First-principles data

AlGa3P2AsSb [Pmm2]
functional: PBEsol
formation energy: -0.30 eV per atom

HfTa2Nb2 [C2/m], on the lattice of TiTa2Nb2
functional: HSE06
density of states within about 0.2 eV of the Fermi level: 1.037 states/eV per atom

rhombohedral AlMgY4Zn2 [R-3m, #166]
functional: HISS
volume: 24.3 Å³ per atom

tetragonal Au2RhY [P4/mmm, #123]
functional: WC+SOC
density of states within about 0.2 eV of the Fermi level: 0.151 states/eV per atom
mean Fermi velocity: 6.019 10⁵ m/s

rhombohedral Ag2F6RbRh [R-3, #148], +1.6% (11-20) biaxial strain
functional: SevenNet-l3i5 (machine-learned potential)
energy relative to the unstrained cell: 0.941 meV/atom
mean in-plane stress, positive in tension: 0.537 GPa

9R-barium metasilicate, +2.4% (11-20) biaxial strain
functional: HSE12+SOC
computed smallest direct gap: 5.737 eV

magnesium metasilicate ilmenite, +4.5% [11-20]/[0001] shear strain
functional: rigid-ion Morse (force field)
energy relative to the unstrained cell: 3.905 meV/atom
shear stress: 3.034 GPa

triclinic AsF4O4Sb3 [P1, #1]
functional: HSE06+D3(BJ)
lowest optical phonon at the zone centre (negative if imaginary): 65.68 cm⁻¹

cubic potassium metatantalate, +2% axial strain along [111] at fixed cross-section
functional: r2SCAN
lowest optical phonon at the zone centre (negative if imaginary): -111.8 cm⁻¹

tetragonal AgGa4V2 [I4/mmm, #139]
functional: HSE06
remark: doubtful: the cell is unstable against strain in DFT
elastic constant C11: 124.1 GPa
elastic constant C12: 156.2 GPa
elastic constant C13: 64.65 GPa
elastic constant C33: 220.8 GPa
elastic constant C44: 34.67 GPa

hexagonal Ba3NP [P63/mmc, #194]
functional: HISS
computed band gap: 1.82 eV

tetragonal N2PdY2 [I4/mmm, #139]
functional: MACE-MPA-0 (machine-learned potential)
elastic constant C44: 50.71 GPa
Poisson's ratio (Hill average): 0.270
longitudinal speed of sound in a polycrystal: 5.684 km/s
transverse speed of sound in a polycrystal: 3.191 km/s
elastic Debye temperature: 426.6 K

tetragonal BiZr2 [I4/mmm, #139], using the Ti2Bi cell parameters
functional: PBEsol
lowest optical phonon at the zone centre (negative if imaginary): 60.81 cm⁻¹

tetragonal B2NbTi2 [P4/mbm, #127]
functional: PET-MAD-S 1.6 (machine-learned potential)
volume: 12.1 Å³ per atom

monoclinic Bi2HgInP2 [Pm, #6]
functional: SOGGA
density of states within about 0.2 eV of the Fermi level: 0.379 states/eV per atom

orthorhombic Hf2Mn6Ta3Zr [Cmmm, #65]
functional: PBEsol
remark: without LO-TO splitting
highest zone-center phonon: 274 cm⁻¹

cubic scandium orthoniobate (ScNbO4) [F-43m, #216], using the AlNbO4 cell parameters
functional: vdW-DF3-opt1
lowest optical phonon at the zone centre (negative if imaginary): -257.4 cm⁻¹

rhombohedral AlGaTe3 [R3c, #161]
functional: r2SCAN
remark: without LO-TO splitting
highest zone-center phonon: 256 cm⁻¹

hexagonal Ag3Mg2Sr [P6/mmm, #191]
functional: r2SCAN
resistivity times mean free path, ρλ (along c): 7.772 10⁻¹⁶ Ω m²

orthorhombic BaHgSb2Sr [Cmc21, #36]
functional: r2SCAN
formation energy: -1.02 eV per atom

triclinic OsP4Si4 [P1, #1], uniaxial strain ∥ [010]: -1.5%
functional: r2SCAN
static dielectric constant: 16.3

cubic MgOSc3 [Pm-3m, #221]
functional: LDA
lowest optical phonon at the zone centre (negative if imaginary): 200.2 cm⁻¹

orthorhombic KLaO6Sn2 [Imm2, #44]
functional: LDA
volume: 12.8 Å³ per atom

triclinic AlCdGaSe3Te [P1, #1], +3% (100) biaxial strain
functional: r2SCAN+SOC
energy relative to the unstrained cell: 10.34 meV/atom
mean in-plane stress, positive in tension: 1.916 GPa

trigonal Al2Ge2O8Sr [P-3, #147]
functional: HSE06
electron effective mass: 0.44 electron masses

monoclinic Ag4As3Ba2Ca2P [Cm, #8]
functional: GW (G0W0@r2SCAN)
computed band gap: 0.39 eV

Ag2GeSTe2 [Cmc21]
functional: PBEsol
computed band gap: 0.00 eV

Li2O [Fm-3m], -3% biaxial strain in the (110) plane
functional: HSE06
computed smallest direct gap: 7.429 eV

orthorhombic AgCuW10 [Immm, #71]
functional: HISS
density of states within about 0.4 eV of the Fermi level: 0.486 states/eV per atom
energy of mixing from W5Ag and W5Cu in the Cmmm structure: 0.194 meV/atom

rhombohedral BaBi2O6Zr [R-3, #148], at p = 1.5 GPa
functional: LDA
volume: 16.3 Å³ per atom

orthorhombic AsBa2CaNa3P2 [Amm2, #38]
functional: PBEsol
formation energy: -0.82 eV per atom

rhombohedral S2Sb2Te [R-3m, #166], +1.5% (0001) biaxial strain
functional: PBEsol+D3
energy relative to the unstrained cell: 3.082 meV/atom
mean in-plane stress, positive in tension: 1.285 GPa